Computed values

crystal  system  method  remark  result
gaseous CrCp(CO)2(NO)  name: dicarbonyl(cyclopentadienyl)(nitrosyl)chromium  ωB97M-V//ωB97X-D3(BJ)  spin-contaminated  Cr(3d) character of the hole left by vertical ionisation 70 %; C(2p) character of the hole left by vertical ionisation 14 %; O(2p) character of the hole left by vertical ionisation 13 %; RMS radius of the orbital vacated by vertical ionization 1.5 angstrom
low-k organosilicate glass (SiCOH) with a 1:3 CH3:Si ratio (Si30C10O55H30 supercell)  reaction Si-CH3 + CH3OH → Si-OCH3 + CH4 of one molecule with one Si-CH3 bond, at one 1.83 Å bond picked for a low product, with the attacked Si bonded to 3 O and 1 C, and the leaving C to 3 H and 1 Si at angles of 110°, 111° and 112° to the bond  transition-state theory on r²SCAN+rVV10  not checked against measurements; the glass is a bond-switching model; no tunnelling or back reaction  log10 prefactor (s⁻¹, incl. ZPE term, 900 °C) 11.2
alpha-Al2O3  substitutional Mo on the Al site, charge +2, spin 1/2, about C1 symmetry, nucleus: Al with 6 O at 1.84 to 1.96 Å, 3.32 Å from the atom with the most spin  r²SCAN on HSE06 geometries  -  ²⁷Al nuclear quadrupole coupling constant (NQCC) -1.63 MHz; N↑ − N↓ in the atom's Voronoi cell 0.005 electrons
Ir(hfac)(CO)2 adsorbed on Ir(211) precovered with 5.5 CH3 per nm²  1.82 nm² cell, hfac: hexafluoroacetylacetonate  RPBE//rev-vdW-DF2  the same calculation in rev-vdW-DF2 missed its lab check on clean surfaces; an adsorbed state may be short-lived  change in adsorbate binding energy from the clean surface (positive = weakened, negative = strengthened) 2.59 eV